When SnPtTe$_4$ [P2/m] is calculated with MACE-MPA-0 (machine-learned potential), the mixing energy relative to PtTe$_2$ and SnTe$_2$ in the P-3m1 structure is 4.292 meV per atom.